* 5-layer stack of MoS2 in AbA BcB CbC BcB CaC stacking, stacking listed bottom to top, anions in uppercase: HSE06 on r²SCAN+rVV10 geometries (remark: not checked against measurements) mean electrostatic potential at layer 2's atoms minus layer 1's (from the bottom) -43.8 mV, mean electrostatic potential at layer 3's atoms minus layer 2's (from the bottom) -0.9 mV, mean electrostatic potential at layer 4's atoms minus layer 3's (from the bottom) 0.1 mV, mean electrostatic potential at layer 5's atoms minus layer 4's (from the bottom) -56.4 mV
* gas-phase dissociative electron attachment e⁻ + SeH(tBu) → SeH⁻ + tBu: r²SCAN-D4//ωB97X-D3(BJ) (remark: not checked against measurements) thermochemical threshold energy at 0 K 0.17 eV
* α-Si₃N₄, interstitial Pt: r²SCAN with HSE06 band edges (remark: a lower state may be missing; such peaks were too low in GaN) emission peak if radiative (electron capture at charge +1) 2.88 eV
* rearranged form of fluorinated β-Ga2O3(010), with terminal F and bridging F, after replacing 2.2 O per nm² by 2 F each, removal of one surface atom as GaF3(g), 1.37 nm² surface cell: HSE06//r²SCAN+rVV10 (remark: not checked against measurements; a rebuilt layer, which a real surface needn't reach; an upper bound) removal energy (at the easiest site found, with any ligands taken from the surface) 2.81 eV
* gaseous N,N'-diisopropyl-N'',N''-dimethylguanidine (Hguan), C atom (bonded to 3 H and N; one of 2 alike), molecule in isolation: r²SCAN+rVV10 shortest bond length C-H 1.09 Å, longest bond length C-H 1.10 Å, bond length C-N 1.45 Å
* HCl-mediated Si–O bond scission in the SiO₂ model cluster Si(OH)F₂-OSiH₃ in water, extra explicit H2O: 3, etchant: 1 mol/L, preassociated, mechanism: associative: DLPNO-CCSD(T)/CBS//B3LYP-D4 plus ωB97M-V/SMD solvation (remark: this method missed its lab check) Gibbs energy barrier at 25 °C (largest rise from the reactants or any minimum reached first) 84.5 kJ/mol, log10 of the Eyring rate per bond in s⁻¹ (25 °C, 1 mol/L of preassociated etchant) -2.0
* P21/c HfO₂ with 6.25% of the cations replaced by Y and 6.25% by Ta, fully relaxed, single Hf₂₈Y₂Ta₂O₆₄ SQS: r²SCAN (remark: not checked against measurements) mean optical permittivity 4.57
* TiN(100) (clean surface), reaction [C4H9S]* + Mo(MeCp)(CO)2(NO) → [C4H9S]Mo(MeCp)(CO)(NO)* + CO (Mo(MeCp)(CO)2(NO) = dicarbonyl(methylcyclopentadienyl)(nitrosyl)molybdenum) at a full inhibitor layer of butanethiol (bound by BuSH → C4H9S* + ½ H2; 5.6 per nm²), less one molecule per cell,, cell footprint 1.78 nm², gas pressure set to 10 Pa: transition-state theory on rev-vdW-DF2//r²SCAN+rVV10 (remark: not checked against measurements; an unconfirmed saddle; other bonds change too; the reference layer relaxed to a lower form; with estimated vibrations) log10 of the net rate per site in s⁻¹, ignoring competing reactions (150 °C) -27.9, log10 of the net rate per site in s⁻¹, ignoring competing reactions (250 °C) -23.3, log10 of the net rate per site in s⁻¹, ignoring competing reactions (350 °C) -20.1